Relaxed structures from a DFT study of these cases:
- a Ga dangling bond (backed by three N) with added O near the interface of Si3N4 on the polar faces of GaN
- a Ga dangling bond (backed by three N) near the interface of Si3N4 on the polar faces of GaN

They can include metastable forms and reference structures, such as a clean host or a free molecule. Learned potentials proposed many of the starting structures, and made any amorphous part.

A periodic cell (Ga75H20N146OSi50, net moment 1 μB), relaxed in r2SCAN:
292
Lattice="11.4786 0 0 -0.4415 11.4701 0 -0.2932 -0.2245 23.9293" pbc="T T T"
H 7.241 10.298 0.019
N 10.158 1.233 0.448
N 0.03 6.631 0.551
N 9.183 4.41 0.685
N 1.686 0.432 0.837
N 6.994 1.968 0.794
N 3.841 2.718 0.846
N 0.76 3.568 0.845
N 6.139 4.985 0.775
N 2.167 8.855 0.829
N 10.538 9.635 0.781
N 4.306 11.091 0.786
N 3.058 5.775 0.862
N 8.305 7.356 0.927
N 5.264 8.076 0.891
N 7.417 10.402 1.007
Ga 8.736 2.503 1.256
Ga 9.231 10.97 1.317
Ga 6.533 0.275 1.448
Ga 0.404 1.678 1.362
Ga 5.695 3.173 1.412
Ga 10.947 4.875 1.426
Ga 4.751 6.261 1.419
Ga 1.785 7.027 1.368
Ga 10.133 7.841 1.352
Ga 0.841 10.182 1.383
Ga 3.373 0.902 1.454
Ga 2.583 4.087 1.47
Ga 7.85 5.563 1.471
Ga 3.918 9.335 1.489
Ga 6.998 8.613 1.557
N 0.353 1.737 3.336
N 8.794 2.503 3.27
N 10.964 4.827 3.344
N 10.103 7.84 3.311
N 9.218 10.933 3.293
N 6.535 0.194 3.397
N 3.473 0.944 3.403
N 5.655 3.257 3.37
N 2.568 3.998 3.408
N 7.875 5.545 3.388
N 4.813 6.31 3.386
N 1.69 7.081 3.351
N 3.91 9.357 3.407
N 0.813 10.117 3.356
N 7.001 8.607 3.46
Ga 1.68 0.444 3.984
Ga 10.087 1.231 3.989
Ga 7.011 1.992 3.964
Ga 3.901 2.732 4.026
Ga 0.801 3.505 3.999
Ga 9.209 4.262 3.992
Ga 6.101 5.025 4.026
Ga 3.023 5.8 3.988
Ga -0.055 6.596 4.019
Ga 8.349 7.331 4.023
Ga 2.122 8.854 4.015
Ga 10.527 9.641 3.971
Ga 7.454 10.421 4.006
Ga 4.346 11.151 4.047
Ga 5.229 8.076 4.058
N 10.085 1.213 5.95
N 7.005 1.978 5.932
N 9.213 4.265 5.943
N 10.519 9.634 5.926
N 1.684 0.447 5.954
N 3.901 2.74 5.974
N 0.806 3.502 5.953
N 6.112 5.024 5.966
N 3.02 5.791 5.95
N -0.071 6.569 5.964
N 8.338 7.334 5.962
N 5.226 8.082 5.99
N 2.13 8.859 5.959
N 7.449 10.403 5.954
N 4.348 11.147 5.986
Ga 6.561 0.198 6.602
Ga 3.454 0.956 6.598
Ga 0.37 1.722 6.612
Ga 8.759 2.481 6.594
Ga 5.673 3.234 6.597
Ga 2.572 4.01 6.606
Ga 10.978 4.776 6.602
Ga 7.881 5.543 6.572
Ga 4.78 6.289 6.606
Ga 1.708 7.07 6.589
Ga 10.099 7.865 6.604
Ga 7.001 8.617 6.584
Ga 3.895 9.361 6.602
Ga 0.801 10.132 6.598
Ga 9.209 10.9 6.607
N 3.463 0.956 8.541
N 8.755 2.483 8.546
N 5.667 3.225 8.548
N 7.875 5.551 8.509
N 1.711 7.063 8.527
N 6.992 8.618 8.527
N 3.893 9.345 8.537
N 6.551 0.183 8.561
N 0.374 1.712 8.581
N 2.566 3.998 8.57
N 10.993 4.77 8.559
N 4.779 6.273 8.554
N 10.104 7.884 8.55
N 0.805 10.116 8.557
N 9.203 10.895 8.56
Ga 9.2 4.286 9.139
Ga -0.057 6.586 9.149
Ga 8.328 7.343 9.125
Ga 5.228 8.071 9.143
Ga 1.719 0.419 9.19
Ga 10.073 1.202 9.202
Ga 6.99 1.964 9.203
Ga 3.898 2.732 9.213
Ga 6.122 5.004 9.166
Ga 3.003 5.782 9.209
Ga 2.135 8.837 9.188
Ga 7.442 10.389 9.217
Ga 4.324 11.129 9.168
Ga 0.824 3.483 9.253
Ga 10.527 9.668 9.278
N 8.334 7.364 11.04
N 1.746 0.386 11.123
N 10.055 1.216 11.145
N 9.196 4.329 11.063
N 6.131 4.972 11.119
N -0.059 6.609 11.072
N 5.231 8.032 11.079
N 2.153 8.799 11.133
N 4.283 11.084 11.1
N 6.996 1.95 11.174
N 3.897 2.736 11.166
N 2.984 5.773 11.159
N 7.425 10.388 11.178
N 0.813 3.453 11.301
N 10.527 9.727 11.286
Ga 0.369 1.573 11.739
Ga 8.781 2.548 11.715
Ga 10.959 4.841 11.671
Ga 7.864 5.611 11.716
Ga 4.781 6.239 11.705
Ga 10.084 7.891 11.725
Ga 6.988 8.584 11.699
Ga 3.919 9.281 11.737
Ga 6.472 0.147 11.752
Ga 3.47 0.932 11.831
Ga 5.662 3.199 11.781
Ga 1.674 7.049 11.833
Ga 2.601 4.014 11.931
Ga 0.91 10.081 11.869
Ga 9.113 11.002 12.012
O 0.272 0.674 13.425
H 3.501 1.065 13.406
N 6.007 -0.001 13.579
N 9.002 2.942 13.562
N 10.813 5.215 13.605
N 8.083 5.768 13.631
N 4.971 6.109 13.607
N 9.976 7.833 13.631
N 6.951 8.27 13.591
N 4.015 8.738 13.747
N 2.929 4.247 13.809
N 1.383 7.231 13.755
N 1.49 9.939 13.85
N 8.929 0.021 13.859
N 5.554 3.126 13.881
H 0.004 4.55 14.013
H 6.524 3.38 14.105
Si 9.157 4.569 14.085
Si 8.378 7.417 14.141
H 4.283 9.681 14.082
Si 5.449 7.625 14.187
Si -0.222 6.868 14.266
Si 4.533 4.644 14.352
H 0.406 2.57 14.463
Si 2.31 8.501 14.487
Si 0.528 11.132 14.471
Si 5.63 1.329 14.638
Si 8.842 1.625 14.645
Si 6.954 11.166 14.572
N 0.538 3.307 15.152
N 7.255 1.372 15.298
Si 2.162 3.849 15.27
H 9.796 10.366 15.327
N 1.5 0.712 15.73
N 10.712 10.664 15.667
N 9.197 4.352 15.754
N 10.041 1.827 15.941
N 3.332 2.668 15.868
N 5.662 7.648 15.899
N 8.466 7.877 15.85
N 6.593 10.172 15.916
N 4.669 0.437 15.965
N -0.389 6.801 16.015
N 4.672 4.798 16.083
Si 10.577 3.448 16.171
N 2.742 8.193 16.188
Si -0.176 0.855 16.422
Si 3.055 1.102 16.396
N 1.93 5.233 16.374
H 9.08 5.159 16.351
Si 7.021 8.588 16.434
Si 9.812 7.605 16.889
Si 4.34 7.94 16.885
Si 5.311 10.852 16.936
Si 4.509 3.315 16.988
H 6.42 2.075 17.07
Si 0.491 5.752 17.148
Si 3.422 5.378 17.19
Si -0.192 10.226 17.334
N 1.447 10.344 17.319
N 11.063 4.199 17.608
N 4.322 9.557 17.593
N 5.691 2.364 17.731
Si 2.588 9.242 17.683
H 6.811 6.059 17.832
N 10.373 8.955 17.89
N -0.21 0.319 18.037
N 2.607 1.383 18.008
N 9.401 6.46 18.082
N 4.016 6.701 18.075
N 6.883 0.123 18.186
N 3.479 4.006 18.202
N 7.106 8.76 18.151
H 2.17 0.593 18.457
H 8.756 2.132 18.628
N 0.612 6.746 18.592
Si 7.931 6.002 18.785
Si 7.381 10.348 18.888
Si 2.66 2.763 18.983
Si 10.056 3.882 19.058
Si 5.938 1.275 19.154
N 9.624 2.203 19.156
N 8.352 4.434 19.321
Si 10.57 6.514 19.368
N 2.161 8.817 19.394
Si 10.332 0.68 19.469
N 8.98 10.65 19.524
Si 10.133 9.3 19.615
Si 6.5 8.119 19.713
Si 4.267 6.272 19.81
N 4.978 -0.042 19.955
N 1.265 3.028 19.983
Si 1.61 7.248 19.962
N 10.919 4.981 20.075
N 3.776 2.339 20.187
N 5.425 4.907 20.159
N 7.505 6.862 20.245
N 2.563 5.841 20.285
N 9.904 7.782 20.298
N 4.892 7.912 20.263
N 6.632 9.747 20.318
N 6.397 2.483 20.37
Si 7.115 4.049 20.43
N 2.15 0.318 20.544
Si 1.108 4.65 20.629
N -0.01 9.888 20.573
Si 1.733 10.063 20.601
Si 3.782 0.761 20.814
Si 4.9 3.381 20.775
Si 4.786 9.74 20.807
Si 1.128 1.595 21.075
H -0.379 10.689 21.102
N 10.987 0.925 21.158
Si 8.702 7.382 21.462
H 0.161 8.228 21.519
N 0.699 7.363 21.571
N 3.152 9.878 21.69
Si 7.266 10.096 21.916
N 8.362 0.291 22.144
N 7.368 4.309 22.17
N 0.764 4.832 22.334
N 8.215 8.752 22.317
N 4.533 3.648 22.435
N 9.548 6.036 22.361
N 5.539 10.151 22.407
H 7.557 0.828 22.49
N 4.093 0.945 22.489
Si 9.799 1.26 22.518
N 10.122 3.035 22.525
N 1.678 2.306 22.551
H 5.511 6.128 22.573
Si -0.168 6.241 22.663
Si 8.971 4.402 22.838
Si 5.799 4.731 22.958
Si 4.062 10.831 22.969
Si 3.437 2.414 23.055
Si 0.38 3.353 23.055
H 1.932 8.625 23.736
H 10.168 9.392 23.689
H 7.958 7.275 23.844
H 5.009 7.901 23.801

A periodic cell (Ga75H20N146OSi50, charge +1), relaxed in r2SCAN:
292
Lattice="11.4786 0 0 -0.4415 11.4701 0 -0.2932 -0.2245 23.9293" pbc="T T T"
H 7.234 10.322 0.026
N 10.157 1.234 0.451
N 0.031 6.632 0.544
N 9.182 4.405 0.688
N 6.989 1.971 0.805
N 3.836 2.716 0.842
N 0.759 3.567 0.84
N 6.128 4.985 0.761
N 2.163 8.864 0.834
N 10.536 9.642 0.786
N 4.3 11.095 0.786
N 1.681 0.438 0.851
N 3.053 5.78 0.87
N 8.3 7.361 0.924
N 5.259 8.084 0.893
N 7.413 10.411 1.015
Ga 8.735 2.503 1.249
Ga 10.131 7.845 1.341
Ga 9.228 10.978 1.317
Ga 0.398 1.684 1.363
Ga 5.687 3.178 1.406
Ga 10.949 4.879 1.416
Ga 4.75 6.267 1.407
Ga 1.78 7.036 1.362
Ga 0.837 10.188 1.388
Ga 6.523 0.279 1.451
Ga 3.37 0.905 1.457
Ga 2.579 4.088 1.463
Ga 7.842 5.566 1.452
Ga 3.913 9.343 1.494
Ga 6.994 8.62 1.553
N 0.35 1.75 3.347
N 8.79 2.512 3.274
N 10.963 4.842 3.341
N 10.101 7.858 3.308
N 9.215 10.947 3.302
N 6.525 0.205 3.407
N 3.466 0.955 3.413
N 5.646 3.269 3.37
N 2.564 4.01 3.412
N 7.868 5.56 3.376
N 4.81 6.327 3.381
N 1.688 7.101 3.352
N 3.904 9.374 3.416
N 0.81 10.134 3.368
N 6.997 8.622 3.46
Ga 1.675 0.46 3.989
Ga 10.084 1.246 3.99
Ga 7.004 2.006 3.952
Ga 3.895 2.741 4.025
Ga 0.796 3.52 3.995
Ga 9.203 4.279 3.971
Ga 6.096 5.04 4.012
Ga 3.02 5.817 3.972
Ga -0.057 6.615 4.007
Ga 8.346 7.345 4.007
Ga 2.116 8.872 4.02
Ga 10.526 9.656 3.971
Ga 7.449 10.435 4
Ga 5.224 8.092 4.052
Ga 4.337 11.166 4.058
N 6.994 1.999 5.929
N 9.203 4.291 5.927
N 3.016 5.819 5.943
N 10.527 9.663 5.939
N 1.677 0.472 5.979
N 10.084 1.238 5.967
N 3.892 2.749 5.984
N 0.799 3.525 5.964
N 6.106 5.044 5.958
N -0.072 6.602 5.958
N 8.337 7.359 5.953
N 5.221 8.108 5.99
N 2.123 8.891 5.976
N 7.448 10.426 5.957
N 4.333 11.172 6.009
Ga 6.554 0.219 6.592
Ga 3.439 0.976 6.627
Ga 0.368 1.747 6.616
Ga 8.745 2.513 6.567
Ga 5.663 3.257 6.584
Ga 2.575 4.04 6.585
Ga 10.964 4.813 6.569
Ga 7.873 5.571 6.551
Ga 4.778 6.313 6.591
Ga 1.708 7.098 6.585
Ga 10.095 7.894 6.592
Ga 6.997 8.637 6.57
Ga 3.89 9.38 6.611
Ga 0.804 10.162 6.624
Ga 9.208 10.919 6.6
N 8.731 2.524 8.528
N 5.647 3.252 8.542
N 10.97 4.828 8.528
N 7.867 5.586 8.493
N 4.784 6.303 8.542
N 1.715 7.103 8.53
N 10.102 7.932 8.546
N 6.993 8.642 8.517
N 6.545 0.205 8.56
N 3.429 0.973 8.607
N 0.363 1.76 8.64
N 2.576 4.035 8.553
N 3.89 9.366 8.553
N 0.818 10.171 8.62
N 9.211 10.92 8.57
Ga 10.031 1.242 9.148
Ga 9.186 4.326 9.11
Ga 6.119 5.032 9.149
Ga -0.059 6.637 9.122
Ga 8.33 7.372 9.114
Ga 5.235 8.093 9.138
Ga 6.966 1.993 9.174
Ga 3.886 2.764 9.222
Ga 0.822 3.582 9.178
Ga 3.015 5.819 9.192
Ga 2.14 8.865 9.231
Ga 7.441 10.404 9.186
Ga 4.322 11.142 9.175
Ga 1.683 0.469 9.268
Ga 10.543 9.696 9.294
N 9.182 4.361 11.039
N -0.055 6.69 11.043
N 8.352 7.39 11.031
N 9.954 1.265 11.115
N 6.949 1.97 11.148
N 6.14 4.993 11.102
N 3.015 5.791 11.139
N 5.261 8.048 11.075
N 4.321 11.075 11.11
N 3.881 2.755 11.184
N 0.813 3.65 11.207
N 2.177 8.797 11.184
N 7.462 10.397 11.157
N 10.576 9.769 11.333
N 1.876 0.295 11.396
Ga 10.912 4.969 11.638
Ga 6.511 0.144 11.716
Ga 0.074 2.016 11.661
Ga 8.675 2.611 11.688
Ga 7.857 5.647 11.717
Ga 4.802 6.261 11.707
Ga 10.086 7.925 11.736
Ga 7.006 8.594 11.707
Ga 5.652 3.243 11.786
Ga 1.694 7.031 11.82
Ga 3.951 9.271 11.764
Ga 3.62 0.959 11.905
Ga 2.623 4.062 11.941
Ga 9.146 10.993 11.91
Ga 0.944 9.988 12.087
O 1.073 0.855 12.599
N 6.131 -0.029 13.541
H 3.896 1.149 13.487
N 9.039 2.928 13.526
N 10.811 5.206 13.576
N 8.099 5.762 13.628
N 5.028 6.101 13.6
N 10.009 7.816 13.63
N 7 8.272 13.592
N 1.418 7.108 13.739
N 2.97 4.276 13.798
N 4.074 8.671 13.751
N 9.059 -0.023 13.934
N 5.597 3.14 13.86
H 0.007 4.523 13.961
N 1.581 9.777 13.982
H 6.562 3.39 14.1
Si 9.18 4.567 14.072
H 4.272 9.606 14.142
Si 8.414 7.412 14.156
Si 5.512 7.606 14.202
Si -0.202 6.836 14.272
Si 4.575 4.649 14.359
H 0.552 2.523 14.546
Si 2.405 8.306 14.5
H 9.349 10.948 14.498
Si 5.592 1.306 14.556
Si 6.98 11.162 14.62
Si 8.856 1.703 14.708
N 0.569 3.37 15.105
N 7.272 1.371 15.252
Si 2.192 3.894 15.262
Si 0.897 10.583 15.256
N 1.511 0.793 15.509
N 9.225 4.301 15.732
N 10.675 10.614 15.689
N 3.374 2.717 15.837
N 4.664 0.436 15.895
N 10.12 1.814 15.899
N 5.708 7.637 15.91
N 8.48 7.846 15.859
N 6.607 10.164 15.928
N -0.378 6.777 16.015
N 4.715 4.817 16.086
Si 10.638 3.436 16.16
N 2.817 8.015 16.18
Si -0.103 0.769 16.307
Si 3.023 1.158 16.278
H 9.05 5.078 16.357
N 1.957 5.237 16.386
Si 7.052 8.576 16.45
Si 9.813 7.567 16.905
Si 4.391 7.907 16.911
N 1.306 10.015 16.896
Si 5.282 10.849 16.922
Si 4.542 3.322 16.979
H 6.432 2.048 17.069
Si 3.451 5.378 17.203
Si 0.51 5.736 17.155
Si -0.346 10.167 17.312
N 4.26 9.56 17.529
N 11.09 4.186 17.601
Si 2.524 9.151 17.611
N 5.697 2.341 17.718
H 6.821 6.027 17.835
N 2.599 1.333 17.924
N -0.135 0.287 18.016
N 10.314 8.891 17.95
N 9.407 6.409 18.087
N 4.074 6.677 18.105
N 6.859 0.105 18.175
N 3.495 3.981 18.19
N 7.095 8.752 18.159
H 2.069 0.586 18.347
N 0.615 6.728 18.588
H 8.734 2.118 18.686
Si 7.934 5.97 18.796
Si 2.677 2.711 18.937
Si 7.376 10.345 18.889
Si 10.069 3.864 19.046
N 9.655 2.183 19.112
Si 5.913 1.257 19.157
N 8.362 4.403 19.334
N 2.114 8.834 19.339
Si 10.367 0.663 19.43
Si 10.575 6.491 19.375
N 8.984 10.652 19.509
Si 6.508 8.107 19.726
Si 10.115 9.276 19.654
Si 4.285 6.256 19.832
Si 1.614 7.25 19.946
N 4.981 -0.087 19.955
N 1.306 3.008 19.967
N 3.827 2.278 20.112
N 10.937 4.954 20.069
N 5.435 4.881 20.166
N 7.505 6.84 20.248
N 2.573 5.84 20.274
N 9.905 7.748 20.32
N 4.9 7.905 20.277
N 6.643 9.737 20.324
N 6.409 2.454 20.372
Si 7.122 4.019 20.438
N 2.146 0.304 20.51
Si 1.132 4.635 20.615
N -0.023 9.871 20.605
Si 1.723 10.048 20.59
Si 3.78 0.722 20.799
Si 4.903 3.349 20.758
Si 4.785 9.719 20.812
N 10.992 0.92 21.142
Si 1.134 1.581 21.06
H -0.383 10.683 21.123
Si 8.699 7.353 21.474
H 0.172 8.218 21.521
N 0.711 7.352 21.561
N 3.142 9.863 21.684
Si 7.265 10.078 21.924
N 8.368 0.27 22.151
N 7.365 4.291 22.176
N 0.777 4.817 22.323
N 8.211 8.729 22.324
N 4.518 3.626 22.413
N 9.552 6.011 22.363
N 5.534 10.133 22.413
H 7.564 0.812 22.49
N 4.08 0.93 22.476
Si 9.804 1.249 22.504
N 1.676 2.288 22.543
N 10.121 3.023 22.523
H 5.494 6.114 22.557
Si -0.158 6.227 22.649
Si 8.97 4.386 22.839
Si 5.786 4.717 22.939
Si 3.428 2.397 23.049
Si 0.381 3.342 23.045
Si 4.054 10.819 22.964
H 1.929 8.641 23.741
H 10.173 9.404 23.693
H 7.953 7.296 23.842
H 5.003 7.919 23.802

A periodic cell (Ga75H20N146OSi50, charge +1), relaxed in r2SCAN:
292
Lattice="11.4786 0 0 -0.4415 11.4701 0 -0.2932 -0.2245 23.9293" pbc="T T T"
H 7.233 10.301 0.018
N 10.162 1.232 0.444
N 0.029 6.631 0.551
N 9.184 4.409 0.68
N 6.995 1.968 0.787
N 3.845 2.72 0.845
N 0.759 3.568 0.847
N 6.139 4.984 0.766
N 2.17 8.856 0.824
N 10.54 9.636 0.775
N 4.309 11.092 0.789
N 1.688 0.441 0.873
N 3.055 5.775 0.891
N 8.304 7.356 0.922
N 5.265 8.077 0.886
N 7.418 10.403 1.005
Ga 8.735 2.503 1.257
Ga 9.23 10.97 1.316
Ga 0.388 1.689 1.372
Ga 5.702 3.175 1.415
Ga 10.944 4.877 1.429
Ga 4.767 6.264 1.418
Ga 1.773 7.037 1.375
Ga 10.129 7.843 1.353
Ga 0.839 10.171 1.381
Ga 6.54 0.277 1.454
Ga 3.392 0.907 1.464
Ga 2.579 4.072 1.476
Ga 7.851 5.564 1.468
Ga 3.921 9.336 1.492
Ga 7 8.615 1.557
N 0.354 1.739 3.337
N 8.794 2.505 3.267
N 10.963 4.829 3.343
N 1.691 7.083 3.349
N 10.104 7.843 3.308
N 0.815 10.121 3.349
N 9.218 10.935 3.289
N 6.536 0.197 3.398
N 3.474 0.947 3.405
N 5.656 3.259 3.368
N 2.568 4.002 3.408
N 7.874 5.547 3.383
N 4.811 6.311 3.38
N 3.911 9.358 3.406
N 7 8.608 3.458
Ga 1.68 0.447 3.989
Ga 10.084 1.232 3.991
Ga 7.013 1.994 3.968
Ga 3.904 2.736 4.03
Ga 0.798 3.509 4.003
Ga 9.208 4.265 3.993
Ga 6.102 5.027 4.027
Ga 3.023 5.803 3.995
Ga -0.058 6.598 4.021
Ga 8.348 7.333 4.024
Ga 2.124 8.858 4.016
Ga 10.525 9.643 3.97
Ga 7.454 10.422 4.007
Ga 5.23 8.079 4.06
Ga 4.35 11.151 4.051
N 10.084 1.217 5.947
N 7.004 1.982 5.932
N 9.212 4.269 5.941
N 10.519 9.637 5.922
N 1.684 0.45 5.953
N 3.901 2.744 5.973
N 0.805 3.506 5.953
N 6.111 5.028 5.965
N 3.019 5.794 5.952
N -0.07 6.573 5.963
N 8.337 7.338 5.96
N 5.225 8.084 5.99
N 2.129 8.862 5.957
N 7.449 10.405 5.952
N 4.348 11.15 5.986
Ga 6.562 0.201 6.604
Ga 3.455 0.959 6.597
Ga 0.368 1.726 6.612
Ga 8.758 2.486 6.593
Ga 5.673 3.238 6.599
Ga 2.57 4.014 6.609
Ga 10.976 4.78 6.603
Ga 7.88 5.548 6.573
Ga 4.78 6.292 6.611
Ga 1.707 7.074 6.593
Ga 10.098 7.869 6.604
Ga 7 8.621 6.587
Ga 3.894 9.364 6.604
Ga 0.8 10.134 6.599
Ga 9.208 10.903 6.606
N 3.466 0.962 8.537
N 8.751 2.49 8.542
N 5.665 3.231 8.549
N 7.872 5.556 8.51
N 1.711 7.068 8.531
N 10.102 7.887 8.548
N 6.99 8.623 8.529
N 3.892 9.349 8.538
N 6.553 0.187 8.561
N 0.372 1.716 8.579
N 2.563 4.003 8.573
N 10.99 4.775 8.56
N 4.776 6.277 8.559
N 0.805 10.121 8.555
N 9.202 10.899 8.555
Ga 9.197 4.29 9.14
Ga -0.059 6.591 9.149
Ga 8.326 7.348 9.126
Ga 5.227 8.076 9.146
Ga 1.721 0.424 9.182
Ga 10.066 1.207 9.195
Ga 6.989 1.967 9.201
Ga 3.897 2.737 9.21
Ga 6.121 5.009 9.168
Ga 3.001 5.786 9.212
Ga 2.132 8.844 9.191
Ga 7.445 10.393 9.221
Ga 4.325 11.133 9.166
Ga 0.82 3.486 9.252
Ga 10.526 9.673 9.275
N 8.331 7.37 11.042
N 1.755 0.398 11.111
N 10.043 1.228 11.131
N 9.191 4.335 11.064
N 6.128 4.978 11.125
N -0.06 6.614 11.073
N 5.229 8.036 11.087
N 2.148 8.811 11.139
N 4.286 11.087 11.099
N 6.991 1.954 11.174
N 3.895 2.743 11.166
N 2.981 5.776 11.17
N 7.434 10.394 11.183
N 0.809 3.456 11.307
N 10.527 9.729 11.276
Ga 6.477 0.147 11.745
Ga 0.359 1.568 11.72
Ga 8.776 2.554 11.716
Ga 10.953 4.847 11.671
Ga 7.862 5.62 11.715
Ga 4.78 6.243 11.708
Ga 10.082 7.9 11.718
Ga 6.988 8.594 11.701
Ga 3.915 9.288 11.736
Ga 3.473 0.935 11.824
Ga 5.662 3.202 11.774
Ga 1.67 7.06 11.828
Ga 2.598 4.011 11.923
Ga 0.899 10.102 11.873
Ga 9.136 11.016 12.027
O 0.176 0.519 13.312
H 3.517 1.072 13.402
N 5.997 -0.005 13.576
N 8.973 2.953 13.568
N 10.794 5.232 13.598
N 8.068 5.783 13.635
N 4.961 6.105 13.619
N 9.974 7.844 13.63
N 6.944 8.277 13.598
N 2.943 4.229 13.827
N 1.385 7.238 13.759
N 4.016 8.738 13.759
N 8.905 0.033 13.858
N 5.547 3.117 13.884
N 1.494 9.945 13.868
H -0.021 4.562 14.019
H 6.523 3.353 14.105
Si 9.142 4.58 14.088
Si 8.376 7.43 14.145
H 4.286 9.682 14.088
Si 5.447 7.628 14.196
Si -0.23 6.872 14.265
Si 4.556 4.631 14.368
H 0.399 2.606 14.476
Si 2.311 8.515 14.491
Si 0.495 11.14 14.458
Si 5.602 1.318 14.632
Si 8.822 1.631 14.65
Si 6.943 11.164 14.574
N 0.506 3.379 15.127
N 7.227 1.367 15.302
Si 2.141 3.851 15.292
H 9.815 10.275 15.375
N 1.408 0.835 15.609
N 10.718 10.643 15.673
N 9.182 4.368 15.759
N 10.026 1.836 15.938
N 3.286 2.648 15.893
N 5.67 7.635 15.908
N 8.478 7.894 15.854
N 6.575 10.166 15.913
N 4.628 0.428 15.957
N -0.379 6.805 16.015
N 4.683 4.768 16.095
Si 10.56 3.459 16.17
N 2.756 8.177 16.201
Si -0.186 0.846 16.39
Si 2.94 1.043 16.378
N 1.944 5.243 16.38
H 9.072 5.181 16.35
Si 7.024 8.587 16.436
Si 9.832 7.624 16.892
Si 4.35 7.921 16.899
Si 5.298 10.851 16.929
Si 4.488 3.281 16.986
H 6.41 2.053 17.067
Si 0.496 5.755 17.148
Si 3.438 5.365 17.198
Si -0.106 10.233 17.328
N 1.529 10.375 17.26
N 11.068 4.204 17.607
N 4.326 9.54 17.593
N 5.664 2.317 17.723
Si 2.576 9.237 17.719
H 6.825 6.058 17.831
N 10.432 8.962 17.887
N -0.181 0.319 18.022
N 2.564 1.38 18.001
N 9.416 6.474 18.084
N 4.029 6.684 18.084
N 6.875 0.108 18.185
N 3.474 3.991 18.204
N 7.116 8.758 18.152
H 2.167 0.588 18.481
H 8.768 2.131 18.627
N 0.631 6.736 18.599
Si 7.947 6.004 18.782
Si 7.391 10.344 18.886
Si 2.65 2.748 18.98
N 9.639 2.2 19.15
Si 10.068 3.879 19.058
Si 5.929 1.252 19.155
N 8.366 4.434 19.32
Si 10.354 0.677 19.447
Si 10.584 6.518 19.369
N 2.179 8.797 19.424
N 8.992 10.65 19.508
Si 10.154 9.306 19.598
Si 6.514 8.12 19.712
Si 4.278 6.263 19.815
N 4.977 -0.064 19.959
N 1.275 3.023 20.003
Si 1.626 7.24 19.975
N 10.935 4.981 20.078
N 3.79 2.318 20.165
N 5.434 4.899 20.152
N 7.521 6.863 20.245
N 6.401 2.478 20.349
N 2.577 5.83 20.3
N 9.914 7.789 20.296
N 4.905 7.906 20.261
N 6.644 9.745 20.32
Si 7.123 4.045 20.422
N 2.155 0.306 20.551
Si 1.126 4.648 20.64
N -0.002 9.882 20.584
Si 1.742 10.048 20.615
Si 3.785 0.75 20.817
Si 4.9 3.374 20.761
Si 4.795 9.729 20.819
Si 1.129 1.581 21.082
H -0.377 10.679 21.115
N 10.99 0.917 21.155
Si 8.714 7.384 21.465
H 0.168 8.224 21.521
N 0.698 7.354 21.573
N 3.16 9.87 21.708
Si 7.277 10.095 21.918
N 8.365 0.29 22.143
N 7.371 4.3 22.162
N 0.774 4.828 22.343
N 8.227 8.752 22.32
N 4.531 3.643 22.421
N 9.554 6.03 22.355
N 5.549 10.147 22.411
H 7.564 0.821 22.507
N 4.102 0.942 22.489
Si 9.803 1.256 22.511
N 10.127 3.033 22.52
N 1.678 2.29 22.562
H 5.512 6.122 22.561
Si -0.166 6.236 22.668
Si 8.973 4.397 22.835
Si 5.802 4.726 22.948
Si 4.073 10.828 22.975
Si 3.444 2.408 23.055
Si 0.379 3.346 23.058
H 1.938 8.625 23.731
H 10.164 9.39 23.684
H 7.956 7.279 23.84
H 5.012 7.905 23.796
